With r2SCAN, we obtain for the (10-10) surface of MgYAg (P-62m) (13.1 Å film) a γ<sub>surf</sub> of 1.23 J m⁻².
Calculations on the (11-20) surface of InGaAsSb (P3m1) (4.3 Å film) with PET-OMat-S (machine-learned potential) yield a γ<sub>surf</sub> of 0.25 J m⁻².
With PBE, we obtain for B2 NiMn(110) surface (thickness t = 12.2 Å) (remark: doubtful: it includes the strain energy of another functional's geometry) a γ<sub>surf</sub> of 1.70 J m⁻².
With PBEsol, we obtain for trigonal ordered Mg<sub>0.25</sub>Cd<sub>0.25</sub>Zn<sub>0.5</sub>S(11-20) surface (P3m1) (thickness t = 9.8 Å) a γ<sub>surf</sub> of 0.44 J m⁻².
With EAM (force field), we obtain for tetragonal CuAl<sub>3</sub>(110) surface (P4/mmm) (thickness t = 7.9 Å) a γ<sub>surf</sub> of 1.13 J m⁻².
Calculations on the (010) face of monoclinic sodium cuprate(III) (NaCuO<sub>2</sub>) (C2/m) (thickness t = 4.2 Å) with r2SCAN yield a γ<sub>surf</sub> of 2.46 J m⁻².
With LDA, we obtain for monoclinic Al<sub>5</sub>InP<sub>3</sub>As<sub>3</sub>(010) surface (Cm) (thickness t = 6.0 Å) (remark: doubtful: it includes the strain energy of another functional's geometry) a γ<sub>surf</sub> of 1.01 J m⁻².
Calculations on orthorhombic HfTiN(100) surface (Cmmm) (thickness t = 13.9 Å) with PBEsol yield a γ<sub>surf</sub> of 2.31 J m⁻².
With r2SCAN, we obtain for monoclinic W<sub>3</sub>Ge<sub>2</sub>Si<sub>4</sub>(010) surface (C2/m) (thickness t = 6.9 Å) (remark: doubtful: it includes the strain energy of another functional's geometry) a γ<sub>surf</sub> of 2.19 J m⁻².
Calculations on tetragonal Li<sub>4</sub>BaP<sub>2</sub>(110) surface (I4<sub>1</sub>/amd) (thickness t = 4.9 Å) with PET-MAD-S 1.6 (machine-learned potential) yield a γ<sub>surf</sub> of 0.83 J m⁻².
Calculations on the (100) face of orthorhombic disilver selenide (Ag<sub>2</sub>Se) (Cmcm) (thickness t = 9.2 Å) with PBEsol yield a γ<sub>surf</sub> of 0.24 J m⁻².
With PBE, we obtain for η-Ta<sub>2</sub>N<sub>3</sub>(001) surface (thickness t = 8.1 Å) (remark: doubtful: it includes the strain energy of another functional's geometry) a γ<sub>surf</sub> of 2.46 J m⁻².
With PET-MAD-S 1.6 (machine-learned potential), we obtain for the (100) surface of RbGaF4 (I-4m2) (14.8 Å film) a γ<sub>surf</sub> of 0.09 J m⁻².
Calculations on orthorhombic TaW<sub>2</sub>Mo(010) surface (Cmm2) (thickness t = 11.3 Å) with PBEsol yield a γ<sub>surf</sub> of 3.23 J m⁻².
With PBE, we obtain for the (100) surface of MnFeNi2 (I-4m2) (5.3 Å film) a γ<sub>surf</sub> of 2.09 J m⁻².
With PBE, we obtain for the (010) surface of TiIrSi2 (P21/m) (4.0 Å film) (remark: doubtful: it includes the strain energy of another functional's geometry) a γ<sub>surf</sub> of 1.47 J m⁻².
With PET-MAD-S 1.6 (machine-learned potential), we obtain for orthorhombic MgCuSe<sub>2</sub>(100) surface (Pmn2<sub>1</sub>) (thickness t = 8.0 Å) a γ<sub>surf</sub> of 0.42 J m⁻².
Calculations on orthorhombic Fe<sub>2</sub>CoPt(010) surface (Immm) (thickness t = 8.5 Å) with LDA (remark: doubtful: it includes the strain energy of another functional's geometry) yield a γ<sub>surf</sub> of 2.44 J m⁻².
With PBE+D3, we obtain for rhombohedral GaAlNAs(11-20) surface (R3m) (thickness t = 5.4 Å) (remark: doubtful: it includes the strain energy of another functional's geometry) a γ<sub>surf</sub> of 0.69 J m⁻².
Calculations on rutile-type silicon(IV) oxide(001) surface (thickness t = 4.0 Å) with r2SCAN+D3(BJ) yield a γ<sub>surf</sub> of 3.48 J m⁻². In the lab, SiO2 (amorphous) shows a mean surface energy of 0.27 J/m² (surface enthalpy).
Calculations on tetragonal ordered Mg<sub>0.75</sub>Zn<sub>0.25</sub>O(110) surface (P4/mmm) (thickness t = 6.4 Å) with PBE yield a γ<sub>surf</sub> of 0.80 J m⁻².
Calculations on the (110) surface of antifluorite Li2S (Fm-3m) (4.0 Å film) with PBE yield a γ<sub>surf</sub> of 0.46 J m⁻².
With PET-OMAD-S (machine-learned potential), we obtain for the (010) surface of TiMo2 (Fmmm) (9.1 Å film) a γ<sub>surf</sub> of 2.53 J m⁻².
With LDA, we obtain for the monoclinic Ge3SSeTe(0 1 0) surface (Cm, no. 8) (5.9 Å film) (remark: doubtful: it includes the strain energy of another functional's geometry) a γ<sub>surf</sub> of 0.56 J m⁻².